DFT results

Q: What does r2SCAN meta-GGA give for AlB2-type CaGa2 (space group P6/mmm)?
A: The mean Bader charge on calcium atoms is 1.41 e and the mean Bader charge on gallium atoms is -0.70 e.

Q: What does r2SCAN meta-GGA give for NaBaCrH6 (space group F-43m)?
A: The mean Bader charge on sodium atoms is 0.88 e, the mean Bader charge on barium atoms is 1.47 e, the mean Bader charge on chromium atoms is 1.20 e and the mean Bader charge on hydrogen atoms is -0.59 e.

Q: What does r2SCAN meta-GGA give for Y3PdZn3Si2 (space group P-62m)?
A: The mean Bader charge on yttrium atoms is 1.63 e, the mean Bader charge on palladium atoms is -1.34 e, the mean Bader charge on zinc atoms is -0.13 e and the mean Bader charge on silicon atoms is -1.58 e.

Q: What does r2SCAN+rVV10 give for C16H14N2O (space group P-1)?
A: The mean Bader charge on carbon atoms is 0.16 e, the mean Bader charge on hydrogen atoms is 0.09 e, the mean Bader charge on oxygen atoms is -1.25 e and the mean Bader charge on nitrogen atoms is -1.23 e.

Q: What does r2SCAN meta-GGA give for ZrAg2Au (space group I-4m2)?
A: The mean Bader charge on zirconium atoms is 1.73 e, the mean Bader charge on silver atoms is -0.34 e and the mean Bader charge on gold atoms is -1.06 e.

Task: estimate the r2SCAN+rVV10 result for C6H2Cl2INO2 (space group Pnma).
Answer: mean Bader charge on carbon atoms 0.07 e, mean Bader charge on hydrogen atoms 0.13 e, mean Bader charge on oxygen atoms -0.46 e, mean Bader charge on nitrogen atoms 0.41 e, mean Bader charge on iodine atoms 0.26 e and mean Bader charge on chlorine atoms -0.21 e

Task: estimate the r2SCAN+rVV10 result for Cs3Pb2Cl9 (space group P-3m1).
Answer: mean Bader charge on cesium atoms 0.88 e, mean Bader charge on lead atoms 1.47 e and mean Bader charge on chlorine atoms -0.62 e

Q: What does r2SCAN meta-GGA give for K2Mo3O10 (space group C2/c)?
A: The mean Bader charge on potassium atoms is 0.90 e, the mean Bader charge on molybdenum atoms is 2.75 e and the mean Bader charge on oxygen atoms is -1.01 e.

Task: estimate the r2SCAN meta-GGA result for SrCaAg2 (space group Amm2).
Answer: mean Bader charge on strontium atoms 1.30 e, mean Bader charge on calcium atoms 1.34 e and mean Bader charge on silver atoms -1.32 e

Task: estimate the r2SCAN meta-GGA result for VNi4Ru (space group Cmcm).
Answer: mean Bader charge on vanadium atoms 1.19 e, mean Bader charge on nickel atoms -0.22 e and mean Bader charge on ruthenium atoms -0.31 e

Q: What does r2SCAN meta-GGA give for NbMn3Rh4 (space group P4/mmm)?
A: The mean Bader charge on niobium atoms is 1.42 e, the mean Bader charge on manganese atoms is 0.78 e and the mean Bader charge on rhodium atoms is -0.94 e.

Q: What does r2SCAN meta-GGA give for CaNbGe3 (space group P6_3/mmc)?
A: The mean Bader charge on calcium atoms is 1.42 e, the mean Bader charge on niobium atoms is 0.89 e and the mean Bader charge on germanium atoms is -0.77 e.

Task: estimate the r2SCAN meta-GGA result for Y3Pd2Al7 (space group R-3m).
Answer: mean Bader charge on yttrium atoms 1.51 e, mean Bader charge on palladium atoms -2.46 e and mean Bader charge on aluminum atoms 0.05 e

Q: What does r2SCAN meta-GGA give for Sr3Rh7Cu2 (space group R-3m)?
A: The mean Bader charge on strontium atoms is 1.32 e, the mean Bader charge on rhodium atoms is -0.57 e and the mean Bader charge on copper atoms is 0.01 e.

Task: estimate the r2SCAN meta-GGA result for HoPtGe2 (space group Immm).
Answer: mean Bader charge on holmium atoms 1.67 e, mean Bader charge on platinum atoms -1.38 e and mean Bader charge on germanium atoms -0.15 e

Q: What does r2SCAN meta-GGA give for Nd2Zn17 (space group R-3m)?
A: The mean Bader charge on neodymium atoms is 1.42 e and the mean Bader charge on zinc atoms is -0.17 e.

Task: estimate the r2SCAN meta-GGA result for Ca6Pd5Sn (space group Immm).
Answer: mean Bader charge on calcium atoms 1.33 e, mean Bader charge on palladium atoms -1.35 e and mean Bader charge on tin atoms -1.23 e

Q: What does r2SCAN meta-GGA give for NaGa(SeO3)2 (space group Pnma)?
A: The mean Bader charge on sodium atoms is 0.91 e, the mean Bader charge on gallium atoms is 2.08 e, the mean Bader charge on selenium atoms is 2.08 e and the mean Bader charge on oxygen atoms is -1.19 e.

Task: estimate the r2SCAN meta-GGA result for ScPd3Ge2 (space group C2/m).
Answer: mean Bader charge on scandium atoms 1.66 e, mean Bader charge on palladium atoms -0.56 e and mean Bader charge on germanium atoms 0.01 e

Q: What does r2SCAN+U give for KNaNpCl6 (space group P-31c)?
A: The mean Bader charge on potassium atoms is 0.89 e, the mean Bader charge on sodium atoms is 0.89 e, the mean Bader charge on neptunium atoms is 2.37 e and the mean Bader charge on chlorine atoms is -0.69 e.

Q: What does r2SCAN+rVV10 give for Te (space group P6_3mc)?
A: The mean Bader charge on tellurium atoms is 0.00 e.

Q: What does r2SCAN meta-GGA give for Y2ZrCo2 (space group P4/mbm)?
A: The mean Bader charge on yttrium atoms is 1.40 e, the mean Bader charge on zirconium atoms is 0.45 e and the mean Bader charge on cobalt atoms is -1.62 e.

Q: What does r2SCAN meta-GGA give for LaMnCuGe2 (space group I-4m2)?
A: The mean Bader charge on lanthanum atoms is 1.50 e, the mean Bader charge on manganese atoms is 0.52 e, the mean Bader charge on copper atoms is -0.20 e and the mean Bader charge on germanium atoms is -0.91 e.

Q: What does r2SCAN meta-GGA give for RuP (space group Pnma)?
A: The mean Bader charge on ruthenium atoms is 0.15 e and the mean Bader charge on phosphorus atoms is -0.15 e.

Q: What does r2SCAN meta-GGA give for Cs3PdH5 (space group P4/mbm)?
A: The mean Bader charge on cesium atoms is 0.79 e, the mean Bader charge on palladium atoms is -0.07 e and the mean Bader charge on hydrogen atoms is -0.46 e.

Q: What does r2SCAN+rVV10 give for orthorhombic TlBr?
A: The mean Bader charge on thallium atoms is 0.66 e and the mean Bader charge on bromine atoms is -0.66 e.

Q: What does r2SCAN meta-GGA give for AgCdVO4 (space group Pnma)?
A: The mean Bader charge on silver atoms is 0.70 e, the mean Bader charge on cadmium atoms is 1.41 e, the mean Bader charge on vanadium atoms is 2.24 e and the mean Bader charge on oxygen atoms is -1.09 e.

Q: What does r2SCAN meta-GGA give for CaAlCmO4 (space group I4mm)?
A: The mean Bader charge on calcium atoms is 1.58 e, the mean Bader charge on aluminum atoms is 2.59 e, the average Bader charge of Cm is 2.07 e and the mean Bader charge on oxygen atoms is -1.56 e.

Task: estimate the r2SCAN meta-GGA result for AlTaO4 (space group C2/m).
Answer: mean Bader charge on aluminum atoms 2.60 e, mean Bader charge on tantalum atoms 3.01 e and mean Bader charge on oxygen atoms -1.40 e

Task: estimate the r2SCAN meta-GGA result for MoCr4Al (space group F-43m).
Answer: mean Bader charge on molybdenum atoms -0.17 e, mean Bader charge on chromium atoms -0.26 e and mean Bader charge on aluminum atoms 1.19 e

Q: What does r2SCAN meta-GGA give for YPt4ZnAl2 (space group R-3m)?
A: The mean Bader charge on yttrium atoms is 1.88 e, the mean Bader charge on platinum atoms is -1.67 e, the mean Bader charge on zinc atoms is 0.67 e and the mean Bader charge on aluminum atoms is 2.07 e.

Q: What does r2SCAN+rVV10 give for C12H24CuN10O8 (space group P-1)?
A: The mean Bader charge on copper atoms is 1.25 e, the mean Bader charge on carbon atoms is 0.35 e, the mean Bader charge on oxygen atoms is -1.27 e, the mean Bader charge on nitrogen atoms is -0.63 e and the mean Bader charge on hydrogen atoms is 0.46 e.